{"compound": "InLaMgSr", "space_group": "P4mm", "method": "DFT (PBEsol)", "remark": "without LO-TO splitting", "ω_max(Γ) [1/cm]": 176}
{"compound": "Mg₃CdTe₄", "space_group": "Pmm2", "method": "HSE06 hybrid DFT", "average electron effective mass [m_0]": 0.17}
{"compound": "In3Ga4P7", "space_group": "R3m", "system": "Ge substituting for Ga (site 4 of 4), 1 in 12", "method": "r2SCAN meta-GGA", "unit cell dimension a [Å]": 4.009, "c-axis length [Å]": 68.54, "per-atom volume change ΔV/V_0 [%]": 0.657}
{"compound": "Al₂PdMn(110) slab", "space_group": "P4/mmm", "system": "8.0 Å slab", "method": "DFT-LDA", "electronic DOS in a window of about ±0.2 eV centered on the Fermi energy [states/eV per atom]": 0.604, "near-E_F spin polarization [%]": -17.84, "maximum atom-resolved spin moment [μB]": 2.631}
{"compound": "MgNi3F8", "space_group": "R-3m", "system": "sheet, 2 layers", "method": "vdW-DF", "electron affinity (EA) [eV]": 5.78}
{"compound": "tantalum (Ta)", "space_group": "Im3̄m", "system": "Cr on a lattice site (CrTa), 1 of 32 replaced", "method": "r²SCAN+rVV10", "electronic DOS in a window of about ±0.4 eV centered on the Fermi energy [states/eV per atom]": 1.206}
{"compound": "vanadium(III) oxyfluoride (VOF)", "space_group": "Pnma", "system": "(100)-oriented surface, 10.5 Å slab", "method": "r2SCAN meta-GGA", "E_vac − E_VBM [eV]": 4.85}
{"compound": "C54-titanium disilicide(110) slab", "system": "6.2 Å slab", "method": "rMS-RPBEl", "work function φ [eV]": 4.78, "experiment": "TiSi2 (Fddd): work function = 3.95 eV"}
{"compound": "NbZr₃S₈", "space_group": "R3̄m", "system": "neutral S vacancy defect (VS) (next to 1 Nb and 2 Zr), 24-atom supercell, elemental reference states", "method": "rVV10", "remark": "doubtful: the cell, or its vacuum, may be too small for this result", "defect formation enthalpy ΔH_f [eV]": 3.45}
{"compound": "Al8C2S3O5", "space_group": "P1", "method": "r2SCAN meta-GGA", "harmonic mean of the directional hole effective masses [m_0]": 2.211, "energy of mixing ΔE_mix (reference states: Al₄CO₄ and Al₄CS₄, both in space group Cmc21) [meV per atom]": 98.86}
{"compound": "AlZnCu₄(010) slab", "space_group": "C2/m", "system": "3.5 Å slab", "method": "DFT (PBEsol)", "work function φ [eV]": 4.52}
{"compound": "TaTi₂(101̄1) slab", "space_group": "P6/mmm", "system": "9.1 Å slab", "method": "HSE06 hybrid DFT", "remark": "doubtful: it includes the strain energy of another functional's geometry", "E_surf [J/m2]": 2.44}
{"compound": "LaSbO4", "space_group": "C2/c", "method": "r2SCAN meta-GGA", "average electron effective mass [m_0]": 0.46}
{"compound": "SrMgNiGa", "space_group": "R3m", "system": "neutral Ni-on-Mg antisite, 32-atom cell, from the pure elements", "method": "r²SCAN+rVV10", "defect formation enthalpy ΔH_f [eV]": 0.23}
{"compound": "Na2LaYTeS3", "space_group": "Pm", "method": "optB88-vdW", "remark": "doubtful: it includes the strain energy of another functional's geometry", "formation energy [eV/atom]": -1.93}
{"compound": "AgCuSc₂Sr₂Te₆", "space_group": "Amm2", "method": "HSE06 hybrid DFT", "average distance between Ag and its 4 nearest neighbours [Å]": 2.754}